Al2CuMn (I4/mmm, no. 139) | r2SCAN meta-GGA | magnetization M 0.00 μB per atom